Crystal & Symmetry & Case & Functional & Result \\
\hline
Sn$_{6}$N & P$\bar{3}$1c, no. 163 & - & GFN1-xTB (tight binding) & average volume per atom 17.6 Å3/atom \\
AgBiF$_{4}$ & R$\bar{3}$m, no. 166 & - & LDA & elastic stiffness constant C$_{33}$ 91.30 GPa; elastic stiffness constant C$_{44}$ 17.38 GPa; Hill-averaged Poisson ratio 0.366; v$_{L}$ (polycrystal) 3.958 km s⁻¹; isotropic aggregate V$_{S}$ 1.822 km s⁻¹; Debye temperature from elastic constants 250.5 K \\
α-CuInSe$_{2}$ & - & uniaxially strained by +2.25% along [110], zero transverse strain & PBEsol+D3(BJ) & strain energy 3.413 meV/atom; uniaxial stress (tension positive) 2.296 GPa \\
ordered In$_{0.5}$Ga$_{0.5}$Se & P$\bar{6}$m2, no. 187 & (0001) plane strained biaxially by -1.6% & PBEsol+D3(BJ) & harmonic average of the effective mass of holes over crystal directions 0.258 m_e \\